First-principles data

Within r2SCAN+rVV10, zirconium adatom on freestanding polycrystalline-type graphene with a 21.8° tilt grain boundary of pentagon-heptagon (5-7) dislocations (at the transition state for passing through) (remark: the spin state depends on the k-mesh) is found to have a Hirshfeld moment of Zr of 0.04 μB and a net spin moment of 1.05 μB.

Within PBEsol ΔSCF on r2SCAN+rVV10 geometries, a C atom (bonded to 2 H and 2 C; one of 2 alike) of intact adsorbed 3-hexyne on bare Mo(110) surface (coverage 0.89 per nm²) (remark: its lab check passed, but had no case like this) is found to have a core-level C 1s binding energy (from the Fermi level, calibrated to one measured line) of 284.88 eV.

Within LDA on r2SCAN+rVV10 geometries, the 180° domain wall on the (10-10) plane in wurtzite Al<sub>0.870</sub>La<sub>0.130</sub>N (the zigzag inversion boundary IDB*, one random arrangement of 216 sites) (remark: not checked against measurements; the walls aren't all flat) is found to have a wall energy of 196 mJ/m² and a mean barrier for the wall to move one step, held flat of 537 mJ/m².

Within r2SCAN ΔSCF on r2SCAN+rVV10 geometries, an Al atom (bonded to 3 C, and to 3 Ru of the surface) of intact adsorbed AlEt3 on bare Ru(0001) surface (coverage 0.99 per nm²) (remark: its lab check passed, but had no case like this; partly dissociated, with a bond stretched by over 18%; its calibration, in a metal, may not carry over) is found to have a core-level Al 2p3/2 binding energy (from the Fermi level, calibrated to one measured line) of 72.70 eV.

Within r2SCAN+rVV10, the reaction PH3(g) → PH2* + H* (dissociative adsorption) at the two atoms of one dimer (bare Si and bare Si) on clean 2×1-reconstructed Si(001) surface with one As atom at the nearest like surface site to which the reaction site is not bonded (2.36 nm² cell) (remark: not checked against measurements; the adsorbed state is at another site) is found to have an adsorption energy before reaction (negative if bound) of -1.32 eV.

the reaction 2 Co(EtCp)2(g) + 1/2 Si2Cl6(g) → Co2Si(s) + 23/6 cyclo[C(CHCH3)CHCHCHCH](g) + 7/12 C2H4(g) + 3 HCl(g) was studied in ωB97M-V with measured sublimation enthalpies and rev-vdW-DF2's formation energy of the solid (remark: this method missed its lab check), where its reaction enthalpy at 298 K equals 4.04 eV.

The reaction N-H* + InMe3 → N-InMe2* + CH4 (first ligand exchange) on (0001) surface of β-Si<sub>3</sub>N<sub>4</sub> covered by 6.0 NH<sub>2</sub> and 6.0 NH per nm² (1.50 nm² cell) was studied in RPBE//r2SCAN+rVV10 (remark: r2SCAN+rVV10 missed its lab check on barriers), where its activation barrier (from the adsorbed state) equals 1.34 eV, its transition-state energy (relative to the separated reactants) equals 1.25 eV and its reverse barrier (from the adsorbed products) equals 1.45 eV.

Within HSE06-D3(BJ)//r2SCAN+rVV10 with a CCSD(T) cluster correction, the reaction O-SiH2(NHtBu)* + H → O-SiH2* + tBuNH2 (ligand's removal by a hydrogen atom; following O-H* + SiH2(NHtBu)2 → O-SiH2(NHtBu)* + tBuNH2; the grafted Si is bonded to one O of the surface) on α-cristobalite SiO2(101) with 4.9 single silanols per nm² (1.63 nm² cell) (remark: not checked against measurements; the saddle covers only part of the step) is found to have an overall barrier (largest rise from any state to a later one, desorption included) of 0.65 eV.

Within ωB97M-V/SMD//B3LYP-D4, the splitting of Ge(OH)<sub>3</sub>-OH at its Ge-O bond by H<sub>3</sub>PO<sub>4</sub> with water as the solvent (3 further explicit waters, etchant at 1 mol/L, an alternative to the lowest path found, associative path) (remark: this method missed its lab check) is found to have a Gibbs energy barrier at 25 °C (largest rise from the reactants or any minimum reached first) of 44.4 kJ/mol.

Within CCSD(T)//ωB97X-D3(BJ), the formation of the CHFI⁺/H⁻ ion pair in electron collisions with free CH<sub>2</sub>FI molecules (remark: not checked against measurements) is found to have a thermochemical threshold energy at 0 K of 11.54 eV.

polar orthorhombic (Pca21) ZrO<sub>2</sub> ((001) film at -1% biaxial strain, uniform polarization reversal through the tetragonal structure) was studied in DFT-LDA (remark: not checked against measurements), where its switching barrier equals 40.1 meV per formula unit and its spontaneous polarization (half the charge switched along c) equals 59.2 μC/cm².

Hf-site Ni (Ni<sub>Hf</sub>) in monoclinic HfO<sub>2</sub> in P2<sub>1</sub>/c, #14 (charge +1, spin 1/2, about C1 symmetry, nucleus: Ni with 6 O at 1.84 to 2.06 Å, part of the defect, 1.95 Å from the atom with the most spin) was studied in r2SCAN on HSE06 geometries (remark: transition-metal guests' couplings missed their lab check; a lower, rearranged state exists; the ground state is unsure; much of the isotropic part may be the PAW potential's error; the orbital term is left out, and may be large), where its isotropic ⁶¹Ni hyperfine coupling a equals 16.3 MHz.